First-principles data

Crystal  Space group  System  Theory  Remark  Result
LaLuGa2O6  R32  -  r2SCAN meta-GGA  -  volume 11.3 Å³/atom
Pt8Te  I4/mmm  (001) surface, 5.9 Å film  HSE06 hybrid DFT  -  density of states within about 0.2 eV of the Fermi level 0.647 states/eV per atom
Ir4Ni  R-3m  -  GGA-PBEsol  -  lowest optical phonon at the zone centre (negative if imaginary) 69.58 cm⁻¹
ordered AlP0.4Sb0.6(100) surface  I-4m2  film thickness 6.2 Å  r2SCAN meta-GGA  doubtful: the gap is so narrow that the bands may be crossed or inverted  calculated band gap 0.03 eV
MgHg6Te7  Cm  Se substituting for Te (site 7 of 7), 1 in 21  vdW-DF3-opt1  -  calculated gap between filled and empty levels 0.000 eV
ScInTe3  Cc  point defect Mn_Sc, 1-in-6 replacement  GGA-PBEsol  doubtful: it includes the strain energy of another functional's geometry  substitution energy 3.17 eV
Cs2ScTlI6  R-3  point defect Se_I, 1-in-18 replacement  r2SCAN meta-GGA  -  mean distance from the doped site to its nearest neighbour 2.573 Å; change in volume per atom -2.465 %
fergusonite YNbO$_4$  C2/c  manganese replacing yttrium, 1 in 4  GGA-PBEsol  -  net spin moment of the cell 4 μB; largest spin moment on one atom 3.283 μB
fcc Ir  Fm-3m  point defect Ag_Ir, 6.25% Ag substitution  optB88-vdW  -  density of states within about 0.4 eV of the Fermi level 1.039 states/eV per atom
La2AgCu  Pmn21  -  r2SCAN meta-GGA  -  formation energy -0.20 eV/atom
Sr2BiI(11-20) surface  R-3m  film thickness 4.9 Å  HSE06 hybrid DFT  -  calculated band gap 1.57 eV
V4AlS8  F-43m  -  HSE06 hybrid DFT  -  density of states within about 0.4 eV of the Fermi level 0.515 states/eV per atom
RbKMgH4  I4mm  -  HSE06 hybrid DFT  -  calculated widest gap near the Fermi level 4.434 eV; calculated gap between filled and empty levels 4.434 eV
Rb3MgH5  I4/mcm  point defect Au_Mg, 1-in-4 replacement  PBEsol+D3  -  net spin moment of the cell 0.999 μB; largest spin moment on one atom 0.159 μB
Ti5VRh6(001) surface  Immm  film thickness 18.1 Å  r2SCAN meta-GGA  -  surface energy 2.31 J/m2
Y3Bi2S(10-10) surface  P-3m1  film thickness 14.6 Å  GGA-PBEsol  doubtful  density of states within about 0.2 eV of the Fermi level 0.435 states/eV per atom